DFT-HSE06 gives Mn(SO4)2 (space group R3) a calculated VBM–CBM gap of 1.82 eV.